TmNi₂Si₂ [I4/mmm, No. 139] | MACE-MPA-0 (machine-learned potential) | average volume per atom 14.8 Å³ per atom
Mg14AlSb [P-6m2] | r²SCAN | average volume per atom 22.0 Å³ per atom
Eu₆Ni₁₆Si₇ [Fm3̄m, No. 225] | PBE+U | cell parameter a 11.93 Å
MnCo₃PbGa₃ [R3, No. 146], -2% (0001) biaxial strain | PW91 (remark: doubtful) | density of states within about 0.2 eV of the Fermi energy 0.427 states/eV per atom | DOS spin polarization near E_F -15.37 %